Within HSEsol, the (110) face of TiV$_2$ (space group I4/mmm) (4.3 Å thick film) is found to have a work function of 4.5 eV.

The (10-10) face of AlTaTi (space group P6$_3$/mmc) (7.9 Å thick film) was studied in r2SCAN+rVV10, where its work function equals 4.0 eV.

The (10-10) surface of Ca2RhAl3 (space group P63/mmc) (14.4 Å film) was studied in HSE12s, where its work function equals 2.9 eV.

A slab model of the (10-10) surface of Ag$_2$Ga$_2$MgSr (ca. 12 Å thick, outermost silver exchanged for gold) was studied in r2SCAN, where its work function equals 4.3 eV.

Within r2SCAN+rVV10, the (001) surface of Hf4NbN4 (space group I4/m) (4.5 Å film) is found to have a work function of 2.9 eV.

Within HSE06, the (100) face of alpha-NbPt$_3$ (6.8 Å thick film) is found to have a work function of 5.1 eV.

The (110) face of GaRu$_4$Sc$_5$ (space group P4/mmm) (9.1 Å thick film) was studied in HISS, where its work function equals 4.0 eV.

The (110) face of InNiY$_2$ (space group P4/mmm) (7.2 Å thick film) was studied in MGGAC, where its work function equals 3.5 eV.